DFT results

Task: estimate the r²SCAN result for LaZnGa3 (I-4m2).
Answer: density of states within about 0.4 eV of the Fermi level 0.262 states/eV per atom

Q: What does v2-sregTM give for a neutral V_Te center in cubic La4PoTe3 (Pm-3m, no. 221) (32-atom host supercell)?
A: The density of states within about 0.4 eV of the Fermi level is 0.746 states/eV per atom.

Task: estimate the HSE result for a neutral Ir_i center in trigonal LaIrCoO6 (P312, no. 149) (27-atom host supercell).
Answer: density of states within about 0.4 eV of the Fermi level 0.005 states/eV per atom, net spin moment of the cell 6 μB and largest spin moment on one atom 0.935 μB

Q: What does r²SCAN give for tetragonal USn3 (P4/mmm, no. 123)?
A: The density of states within about 0.4 eV of the Fermi level is 0.701 states/eV per atom and the largest spin moment on one atom is 2.394 μB.

Task: estimate the AM05 result for a neutral V_B center in orthorhombic BaPd4B (Pnma, no. 62) (24-atom host supercell).
Answer: density of states within about 0.4 eV of the Fermi level 0.349 states/eV per atom

Task: estimate the r²SCAN result for SrCoZnP (P4/nmm).
Answer: density of states within about 0.4 eV of the Fermi level 0.481 states/eV per atom, spin polarisation near the Fermi level 19.93 % and largest spin moment on one atom 0.584 μB

Q: What does r²SCAN+D3(BJ)-ATM give for a P_Te center (site 4 of 5) in trigonal Pt5S2Se3Te5 (P3m1, no. 156) (1 of 15 replaced)?
A: The density of states within about 0.4 eV of the Fermi level is 0.275 states/eV per atom.

Q: What does r²SCAN+SOC give for a neutral V_Pt center (site 2 of 3) in rhombohedral Pt5Cu3 (R-3m, no. 166) (32-atom host supercell)?
A: The density of states within about 0.4 eV of the Fermi level is 0.657 states/eV per atom.